{"formula": "α-cristobalite SiO2(101) with 4.9 single silanols per nm²", "case": "band of the O-H stretch of hydrogen-bonded OH bonded to Si (the lower in wavenumber of 2 such; one mode per cell) at the reacting site after the step O-SiMe3* + ZrCp(NMe2)3 → O-Zr(C5H5)(NMe2)2* + SiMe3(NMe2) (earlier: SiMe3(NMe2) binds at O-H and loses NMe2 as HNMe2), 1.6 nm² cell", "xc": "rev-vdW-DF2", "remark": "not checked against measurements; the product may have lower forms", "integrated IR absorption intensity per cell, polarised along the surface normal [km/mol]": 930}
{"formula": "(0001) surface of β-Si3N4 bearing 6.0 NH2 and 6.0 NH per square nanometer", "case": "band of the twist of NH2 bonded to two Si (mixed with the Mo-N stretch of N bonded to Mo and Si; one mode per cell) at the reacting site after the step N-MoF5* + NH3 → N-MoF4(NH2)* + HF (earlier: MoF6 binds at N-H and loses F as HF; one surface proton had also moved), simulation cell of 1.5 nm²", "xc": "r2SCAN+rVV10", "remark": "not checked against measurements; the product may have lower forms", "integrated IR absorption intensity per cell, polarised along the surface normal [km/mol]": 34}
{"formula": "amorphous InGaZnO4 surface with 6.9 OH groups per nm²", "case": "band of the bend of OH bonded to Ga and In (the highest in wavenumber of 3 such; 2 modes per cell) at the reacting site after the step O-H* + MoO2Cl2 → O-MoO2Cl* + HCl, simulation cell of 1.2 nm²", "xc": "DFT (PBEsol)", "remark": "not checked against measurements; one small patch, and a learned potential made the glass; the product may have lower forms", "integrated IR absorption intensity per cell, polarised along the surface normal [km/mol]": 3.9}
{"formula": "Si(100)-(2×1), with one H on each dimer atom", "case": "band of the rock of BH2 bonded to B (mixed with the wag of H bonded to two B; one mode per cell) at the reacting site after the step Si-H* + B2H6 → Si-B2H5* + H2, 1.2 nm² cell", "xc": "DFT (PBEsol)", "remark": "not checked against measurements; the product may have lower forms", "integrated IR absorption intensity per cell, polarised along the surface normal [km/mol]": 0.3}
{"formula": "clean Cu(110) surface", "case": "band of the rock of CH3 bonded to N (the 3rd highest in wavenumber of 4 such; one mode per cell) at the reacting site after the step SiMe3(NMe2) → SiMe3* + NMe2*, simulation cell of 1.1 nm²", "xc": "DFT (PBEsol)", "remark": "not checked against measurements; the product may have lower forms", "integrated IR absorption intensity per cell, polarised along the surface normal [km/mol]": 0.0}
{"formula": "clean Ru(0001) surface", "case": "band of the symmetric Ru-Si stretch of Si bonded to three Ru (one mode per cell) at the reacting site after the step SiH2* → SiH* + H* (earlier: SiH4 dissociates at its bond to H, then the fragment gives H to the face), simulation cell of 1.0 nm²", "xc": "rev-vdW-DF2", "remark": "not checked against measurements; one H had left the Si atom beforehand, which the equation doesn't show; the product may have lower forms", "integrated IR absorption intensity per cell, polarised along the surface normal [km/mol]": 0.2}